We ran r²SCAN on AgInGa11 (C2/m) and found that its energy width ΔE of the hyperbolic window is 0.00 eV and its interband ε_2 averaged over 800–2500 nm is 111.
When BaAgCuBr5 (C2/c) is calculated with r2SCAN+U+rVV10, the Ag 4d PDOS at E_F (states/eV/Ag atom) is 0.46, the Ba 5d PDOS at E_F (states/eV/Ba atom) is 0.022, the Cu 3d PDOS at E_F (states/eV/Cu atom) is 0.65 and the Br 4p PDOS at E_F (states/eV/Br atom) is 0.33.
When Rb3Y2InS6 (C2/m) is calculated with r2SCAN+rVV10 shifted to the HSE06 gap, the refractive index at 589 nm normal to the ab plane is 2.22, the n (E ∥ a, λ = 589 nm) is 2.37 and the refractive index n along [010] at λ = 589 nm is 2.37.
We ran r²SCAN on ZrMnRhIr (F-43m) and found that its ΔH_f is -0.77 eV per atom.